Calculated properties

crystal & symmetry & case & theory & result \\
\hline
RbCuF$_{4}$ & P4/nmm & - & r2SCAN meta-GGA & volume per atom 14.5 Å^3/atom \\
SrU$_{2}$O$_{6}$ & P3$_{1}$12 & no spin & r2SCAN meta-GGA & enthalpy of formation -3.42 eV atom⁻¹ \\
Li$_{2}$Be(NH$_{2}$)$_{4}$ & C2 & - & HSE06 hybrid DFT & volume per atom 7.9 Å^3/atom \\
Li$_{2}$CdHfS$_{4}$ & Pmn2$_{1}$ & - & r2SCAN meta-GGA & net magnetic moment μ 0.00 μB/atom \\
K$_{2}$NiSb$_{2}$ & Cmcm & - & r2SCAN meta-GGA & volume per atom 31.2 Å^3/atom \\
DyPtGe & Pnma & - & DFT (PBE) & crystal density 12.14 g/cm³; E$_{compound}$ − E$_{competing}$ phases 6 meV/atom; density of states at the Fermi level 0.44 per eV per atom \\
UO2(OH)2 & R-3m & - & r2SCAN+rVV10 & net magnetic moment μ 0.00 μB/atom \\
NaCoS$_{2}$ & I$\bar{4}$2d & - & r2SCAN meta-GGA & crystal density 3.09 g/cm³; E$_{compound}$ − E$_{competing}$ phases 127 meV/atom; atomization energy per atom 3.64 eV atom⁻¹; density of states at the Fermi level 0.08 per eV per atom \\
Ag$_{3}$F$_{8}$ & P$\bar{1}$ & - & r2SCANh & calculated bandgap 1.93 eV \\
Tl$_{2}$ZnBr$_{4}$ & P4$_{2}$/mcm & - & r2SCAN+rVV10 & net magnetic moment μ 0.00 μB/atom \\
KSrIr$_{4}$Si$_{4}$ & P4/mmm & - & r2SCAN meta-GGA & net magnetic moment μ 0.00 μB/atom \\
ScFe$_{6}$P$_{4}$ & P$\bar{6}$m2 & - & r2SCAN meta-GGA & crystal density 6.36 g/cm³; atomization energy per atom 4.69 eV atom⁻¹; density of states at the Fermi level 0.52 per eV per atom \\